Simulation summary

Within r2SCAN+rVV10//rev-vdW-DF2, H2O* dissociating to OH* + H* on Ru(0001) at 1.9 chd/nm² (1.59 nm² cell, chd: 1,3-cyclohexadiene) (remark: the same calculation in rev-vdW-DF2 missed its lab check on clean surfaces' barriers; any barrier to entering the layer is left out) is found to have a transition-state energy referenced to the vapor-phase reactant of -0.01 eV.